Computed values

Within DFT (r2SCAN), NiAl (CsCl prototype), Σ5 (210)[001] symmetric tilt GB, S on Ni site (substitutional at a Ni site 2.7 Å from the GB plane, one solute per 0.73 nm²) (remark: not checked against measurements) is found to have a solute binding energy relative to a substitutional site in bulk NiAl, negative if bound of -0.54 eV.